## (101)-oriented alpha-cristobalite SiO<sub>2</sub> with 4.9 Q3 Si-OH surface sites per nm², band of the Si-O stretch of OH bonded to Si (mixed with the bend of OH bonded to Si; motion of the slab's own bonds; 5 modes per cell) at the reacting site before the step O-SiMe3* + HfCl4 → O-HfCl3* + SiMe3Cl (earlier: SiMe3(NMe2) binds at O-H and loses NMe2 as HNMe2), 1.6 nm² per periodic cell
r2SCAN+rVV10 results
remark: such values missed their lab check in r2SCAN+rVV10
harmonic wavenumber (intensity-weighted mean): 920 cm-1
harmonic wavenumber with D in place of H: 902 cm-1

## wurtzite gallium mononitride, complex formed by an As-for-N substitution and Be in an interstitial position, charge +2, Cs symmetry, local vibrational mode: the 3rd highest of 7, mostly of atoms other than the defect's Be, in a phonon gap
HSE06 at r2SCAN's lattice results
remark: its lab check passed, but had no case like this
harmonic wavenumber: 502 cm-1

## zinc-blende InP (space group F-43m), Cd on In's site next to P on In's site, charge -1, C1 symmetry, local vibrational mode: the 5th highest of 10, mostly of atoms other than the defect's P, in a phonon gap
DFT (r2SCAN) results
remark: its lab check passed, but had no case like this
harmonic wavenumber: 273 cm-1

## Ru(0001) + 1/4 ML O (hcp hollows, 2×2), band of the Ru-O stretch of O bonded to three Ru and Ti (the lower in wavenumber of 2 such; 2 modes per cell) at the reacting site after the step Ti(NMe2)4 → Ti(NMe2)3* + NMe2*, 1.0 nm² per periodic cell
rev-vdW-DF2 results
remark: such values missed their lab check in r2SCAN+rVV10; the product may have lower forms
harmonic wavenumber (intensity-weighted mean): 417 cm-1

## clean AlN(10-10) slab, band of the rock of CH3 bonded to N (mixed with the antisymmetric N-C stretch of CH3 bonded to N; the lower in wavenumber of 2 such; 12 modes per cell) at the reacting site after the step Hf(NMe2)4 → Hf(NMe2)3* + NMe2*, 0.9 nm² per periodic cell
rev-vdW-DF2 results
remark: the product may have lower forms
harmonic wavenumber (intensity-weighted mean): 1089 cm-1

## H-passivated diamond(111) with a single H on each top-layer C, band of the C-H stretch of CH bonded to three C (16 modes per cell), 0.9 nm² per periodic cell
r2SCAN+rVV10 results
harmonic wavenumber (intensity-weighted mean): 2949 cm-1
anharmonic wavenumber (Morse estimate): 2813 cm-1
harmonic wavenumber with D in place of H: 2168 cm-1

## H-covered Si(001)-2×1, band of the twist of BH2 bonded to Ge and Si (mixed with the Ge-B stretch of BH2 bonded to Ge and Si; one mode per cell) at the reacting site after the step BH3(g) + H* → BH2* + H2(g) (at a surface Ge atom next to Si), 2.4 nm² cell
r2SCAN+rVV10 results
remark: the product may have lower forms
harmonic wavenumber: 588 cm-1

## hydroxylated monoclinic HfO2(001), with 7.6 bridging OH per nm², band of the bend of OH bonded to three Hf (mixed with the bend of OH bonded to two Hf; the lower in wavenumber of 2 such; one mode per cell) at the reacting site before the step O-H* + O-HfCl3* → (O)2HfCl2* + HCl (earlier: HfCl4 binds at O-H and loses Cl as HCl; one surface proton had also moved), 1.1 nm² cell
DFT (PBEsol) results
remark: such values missed their lab check in r2SCAN+rVV10; less sure, as it couples to atoms that were held
harmonic wavenumber: 616 cm-1

## β-Si<sub>3</sub>N<sub>4</sub>(0001) with surface densities of 6.0 nm⁻² for NH<sub>2</sub> and 6.0 nm⁻² for NH, band of the N-H stretch of weakly hydrogen-bonded NH bonded to two Si (2 modes per cell) at the reacting site before the step Ru(dmbd)(CO)3 → Ru(dmbd)(CO)2* + CO (dmbd = 2,3-dimethylbutadiene), 1.5 nm² per periodic cell
r2SCAN+rVV10 results
remark: such values missed their lab check in r2SCAN+rVV10
harmonic wavenumber (intensity-weighted mean): 3394 cm-1
harmonic wavenumber with D in place of H: 2479 cm-1

## hydroxylated α-Al<sub>2</sub>O<sub>3</sub>(0001) slab bearing 15.3 bridging OH per square nanometer of surface, band of the bend of OH bonded to two Al (the 2nd highest in wavenumber of 3 such; 3 modes per cell) at the reacting site after the step Ru(chd)(CO)3 → Ru(chd)(CO)2* + CO (chd = 1,3-cyclohexadiene), 1.4 nm² per periodic cell
DFT (PBEsol) results
remark: such values missed their lab check in r2SCAN+rVV10; the product may have lower forms; less sure, as it couples to atoms that were held
harmonic wavenumber (intensity-weighted mean): 786 cm-1

## amorphous InGaZnO<sub>4</sub> surface with 6.9 OH groups per nm², band of the bend of OH bonded to Ga and In (the 2nd highest in wavenumber of 4 such; one mode per cell) at the reacting site before the step O-H* + MoO2Cl2 → O-MoO2Cl* + HCl, 1.2 nm² per periodic cell
DFT (PBEsol) results
remark: such values missed their lab check in r2SCAN+rVV10; one small patch, and a learned potential made the glass
harmonic wavenumber: 922 cm-1

## hexagonal lanthanum sesquioxide (space group P-3m1, #164), complex formed by an Al-for-La substitution and a Hf-for-La substitution, charge -1, C1 symmetry, local vibrational mode: the 3rd highest of 4 found about its light atoms, mostly of atoms other than the defect's Al
RPBE at r2SCAN's lattice results
remark: its lab check passed, but had no case like this
harmonic wavenumber: 642 cm-1

## bare Al(111), band of the rock of CH3 bonded to Si (the higher in wavenumber of 2 such; one mode per cell) at the reacting site after the step SiMe3* → SiMe2* + Me* (earlier: SiMe3(NMe2) dissociates at its bond to NMe2), 1.1 nm² cell
r2SCAN+rVV10 results
remark: such values missed their lab check in r2SCAN+rVV10; the product may have lower forms
harmonic wavenumber: 848 cm-1
harmonic wavenumber with D in place of H: 677 cm-1

## rock-salt magnesium monoxide, complex formed by a Ga-for-Mg substitution and H in an interstitial position, charge 0, C3v symmetry, local vibrational mode: the 2nd highest of 2, a bend or wag of H across its bond to Ga, 2-fold degenerate
HSE06 at r2SCAN's lattice results
harmonic wavenumber: 1160 cm-1

## bare Ge(100), with buckled dimers (p(2×2)), band of the rock of CH3 bonded to N (the 3rd highest in wavenumber of 4 such; one mode per cell) at the reacting site after the step SiMe3(NMe2) → SiMe3* + NMe2*, 1.3 nm² cell
rev-vdW-DF2 results
remark: the product may have lower forms
harmonic wavenumber: 1070 cm-1

## 2H-WS2 (space group P63/mmc), vacancy of W next to interstitial H, 2H polytype, at the measured lattice, charge -2, Cs symmetry, local vibrational mode: the 2nd highest of 3, a bend or wag of H across its bond to S
DFT (r2SCAN) results
harmonic wavenumber: 711 cm-1
harmonic wavenumber (D in place of the defect's H): 514 cm-1
harmonic wavenumber (³⁴S in place of ³²S at an S 1.35 Å from the defect's H): 710 cm-1

## cubic yttrium sesquioxide, complex formed by a Ge-for-Y substitution and a Si-for-Y substitution, charge +2, C1 symmetry, further mode above the host's phonon bands: the highest of 3, largest on an O with 1 Ge, 2 Y and 3 O as neighbours
DFT (r2SCAN) results
harmonic wavenumber: 702 cm-1

## clean Ir(111) surface, band of the scissor of NH2 bonded to two Ir (2 modes per cell) at the reacting site after the step N2H4 → NH2* + NH2* (N2H4 dissociates at its N-N bond), 1.0 nm² per periodic cell
DFT (PBEsol) results
remark: such values missed their lab check in r2SCAN+rVV10; the product may have lower forms
harmonic wavenumber (intensity-weighted mean): 1451 cm-1

## rutile SnO2 (space group P42/mnm), Ga on Sn's site next to N on O's site, charge +4, C1 symmetry, local vibrational mode: the 2nd highest of 4 found about its light atoms, an asymmetric O-N-O stretch
HSE06 at r2SCAN's lattice results
remark: its lab check passed, but had no case like this
harmonic wavenumber: 1278 cm-1

## clean Mo(110) surface, band of the symmetric Mo-C stretch of CH2 bonded to C and three Mo (mixed with the skeletal bend at Mo bonded to C and 10 Mo; one mode per cell) at the reacting site after the step Et* → CH2=CH2* + H* (earlier: Et is adsorbed alone), 1.1 nm² per periodic cell
DFT (PBEsol) results
remark: such values missed their lab check in r2SCAN+rVV10; the product may have lower forms
harmonic wavenumber: 404 cm-1

## zinc-blende GaAs (space group F-43m), interstitial N, charge +1, Cs symmetry, local vibrational mode: the highest of 3, mainly a stretch of Ga-N
HSE06 at r2SCAN's lattice results
remark: the structure may be metastable in r2SCAN
harmonic wavenumber (64-site cell, one k-point): 714 cm-1

## 4H-carborundum (space group P6<sub>3</sub>mc, #186), complex formed by a Mg-for-Si substitution and a Ti-for-Si substitution, 4H polytype, charge -2, C1 symmetry, local vibrational mode: the 4th highest of 5, mostly of atoms other than the defect's Mg, in a phonon gap
DFT (r2SCAN) results
remark: its lab check passed, but had no case like this
harmonic wavenumber: 699 cm-1
harmonic wavenumber (²⁶Mg in place of ²⁴Mg at the defect's Mg): 697 cm-1

## monoclinic gallium sesquioxide, complex formed by a C-for-O substitution and a Si-for-Ga substitution, charge 0, at a 3-fold site of O and a 4-fold site of Ga, C1 symmetry, local vibrational mode: the highest of 4, shared by the defect's C and Si
HSE06 at r2SCAN's lattice results
remark: its lab check passed, but had no case like this
harmonic wavenumber: 991 cm-1